Calculated properties

We ran DFT (r2SCAN) on the (10-10) Föppl-structure Li2O2 surface and found that its ionization potential is 3.64 eV.
When the (10-17) rhombohedral Zr2CO surface (R-3m) is calculated with DFT (r2SCAN), the work function is 3.00 eV.
We ran r2SCAN+rVV10 on orthorhombic K4SnSe4 (Pnma) and found that its bulk modulus is 17 GPa.
When tetragonal SrAu5Cd (I-4m2) is calculated with DFT (r2SCAN), the shear modulus is 21 GPa and the Young's modulus is 59 GPa.
When the (001) orthorhombic V10Ge3Si3 surface (Fmm2) is calculated with DFT (r2SCAN), the adsorption energy of whole H2 in r2SCAN is -0.48 eV.
When the (122) triclinic FeCo4Ni7 surface (P-1) is calculated with DFT (r2SCAN), the surface energy is 2.24 J/m².
When the (01-12) rhombohedral Y2ReAl3 surface (R-3m) is calculated with r2SCAN+rVV10, the work function is 3.80 eV.
We ran PBEsol+U+V on monoclinic AlNbO4 (element: Nb) and found that its mean U by linear response is 4.02 eV, its mean V to the ligands by linear response is 1.01 eV and its d share of the valence-band top by PBEsol+U+V is 1 %.